Simulation summary

compound	space group	case	theory	remark	result
Pt2Sn3 intermetallic	R-3c, no. 167	(10-11) slab, d_slab = 8.3 Å	r²SCAN	-	work function 4.4 eV
Cr2B	-	(010) film, about 7 Å thick, with Fe for the outermost Cr	r²SCAN	doubtful	density of states within about 0.2 eV of the Fermi level 0.712 states/eV per atom; spin polarisation near the Fermi level 13.80 %; largest spin moment on one atom 2.683 μB
gold chromium telluride AuCrTe2	R-3m, no. 166	(11-20) slab, d_slab = 7.9 Å	r2SCAN+rVV10	-	density of states within about 0.2 eV of the Fermi level 0.118 states/eV per atom; spin polarisation near the Fermi level 57.26 %; largest spin moment on one atom 3.522 μB
Ta4FeRh intermetallic	P4/mcc, no. 124	-	r2SCAN-L	doubtful: it includes the strain energy of another functional's geometry	formation energy -0.2 eV/atom
Y3PtIn5 intermetallic	P-62m, no. 189	-	r²SCAN	-	volume 24 Å³/atom
Au5Ag6Sn intermetallic	Immm, no. 71	-	PET-MAD-S 1.6 (machine-learned potential)	without LO-TO splitting	highest zone-center phonon frequency 146 cm-1
palladium telluride Pd3Te2	Ibam, no. 72	(010) slab, d_slab = 21.9 Å	PBEsol	-	work function 4.6 eV
Li8O2BrCl3	Amm2, no. 38	-	HSE06	-	calculated band gap 6.5 eV